Simulation summary

Calculations on the reaction Cl* + H* → HCl(g) (recombinative desorption) at the two atoms of one dimer (Ge-Cl and Ge-H) on hydrogen-passivated (2×1) reconstruction of the silicon (001) surface, outside the reaction site (surface cell area 2.36 nm²) with ωB97M-V//r2SCAN+rVV10 (remark: r2SCAN+rVV10 missed its lab check on barriers; no saddle was found) yield an activation energy barrier (E_a) of 2.30 eV.